DFT results

Compound; Space group; Theory; ε″ (interband, 3 eV); ε″ (interband, 5 eV)
Al8Pd4Ba; I4/mmm, no. 139; r2SCAN meta-GGA; 15; 6.7